With r²SCAN, we obtain for TiNbGe (I4/mmm, #139) a bandwidth of hyperbolic dispersion of 0.00 eV and a mean imaginary part of the interband dielectric function from 800 to 2500 nm of 42.

With r²SCAN, we obtain for Ag2In6Sn (C2/m, #12) a bandwidth of hyperbolic dispersion of 0.00 eV and a mean imaginary part of the interband dielectric function from 800 to 2500 nm of 72.

Calculations on V2MoB4 (Immm, #71) with r²SCAN yield a bandwidth of hyperbolic dispersion of 0.00 eV and a mean imaginary part of the interband dielectric function from 800 to 2500 nm of 42.

Calculations on BaCaRh2In4 (Amm2, #38) with r²SCAN yield a bandwidth of hyperbolic dispersion of 0.00 eV and a mean imaginary part of the interband dielectric function from 800 to 2500 nm of 30.

Calculations on Mg8Pt2Au (Immm, #71) with r²SCAN yield a bandwidth of hyperbolic dispersion of 0.00 eV and a mean imaginary part of the interband dielectric function from 800 to 2500 nm of 45.

With r²SCAN, we obtain for Hf6AuSn2 (P-62m, #189) a bandwidth of hyperbolic dispersion of 0.00 eV and a mean imaginary part of the interband dielectric function from 800 to 2500 nm of 26.

Calculations on Nb14SnSb (Cmmm, #65) with r²SCAN yield a bandwidth of hyperbolic dispersion of 0.00 eV and a mean imaginary part of the interband dielectric function from 800 to 2500 nm of 53.

Calculations on Mg4Pt2InSi (P-6m2, #187) with r²SCAN yield a bandwidth of hyperbolic dispersion of 0.24 eV and a mean imaginary part of the interband dielectric function from 800 to 2500 nm of 18.